Calculated properties

r2SCAN on HSE06 geometries gives the Be_Zr defect in monoclinic zirconia (charge -1, spin 1/2, about C1 symmetry, nucleus: Zr with 7 O at 2.03 to 2.38 Å, 2.12 Å from the atom with the most spin) (remark: this charge is never the stable one) a ⁹¹Zr quadrupole coupling constant CQ of -34.4 MHz and a ∫(ρ↑ − ρ↓) dV over the atom's Voronoi cell of -0.015 electrons.
r2SCAN on HSE06 geometries gives a La_Hf-Zr_Hf pair in monoclinic hafnium oxide (charge +2, spin 3/2, about C1 symmetry, nucleus: Zr with 7 O at 2.05 to 2.19 Å, part of the defect, 7.86 Å from the atom with the most spin) a ⁹¹Zr quadrupole coupling constant CQ of 11.0 MHz and a ∫(ρ↑ − ρ↓) dV over the atom's Voronoi cell of -0.023 electrons.
r2SCAN on HSE06 geometries gives a La_Zr-W_Hf pair in ordered Hf0.5Zr0.5O2 (Pc, No. 7) (polar orthorhombic phase, Hf and Zr in alternate (001) planes, charge -2, spin 3/2, about C1 symmetry, nucleus: Zr with 7 O at 2.05 to 2.25 Å, 3.38 Å from the atom with the most spin) (remark: not checked against measurements) a ⁹¹Zr quadrupole coupling constant CQ of -16.1 MHz.
hybrid DFT (HSE06) predicts that the Zr_Al defect in 2H-aluminum nitride (charge 0, spin 1/2, about Cs symmetry, nucleus: Zr with 5 N at 2.06 to 2.74 Å, part of the defect and with the most spin) (remark: not checked against measurements) has a ⁹¹Zr quadrupole coupling constant CQ of -22.8 MHz and an asymmetry parameter of the electric-field-gradient (EFG) tensor of 0.64.
hybrid DFT (HSE06) predicts that a P_Si-P_Si pair in zirconium silicate (ZrSiO4) (I41/amd, No. 141) (charge +1, spin 1/2, about Cs symmetry, nucleus: Zr with 8 O at 2.18 to 2.37 Å, with the most spin) (remark: not checked against measurements; this charge is never the stable one) has a ⁹¹Zr quadrupole coupling constant CQ of -65.4 MHz and an asymmetry parameter of the electric-field-gradient (EFG) tensor of 0.13.
DD-PBE0 on HSE06 geometries predicts that a La_Al-Zr_Al pair in alpha-alumina (charge +2, spin 1/2, about C1 symmetry, nucleus: Zr with 6 O at 2.00 to 2.10 Å, part of the defect, 5.41 Å from the atom with the most spin) has a ⁹¹Zr quadrupole coupling constant CQ of -29.7 MHz and a ∫(ρ↑ − ρ↓) dV over the atom's Voronoi cell of 0.000 electrons.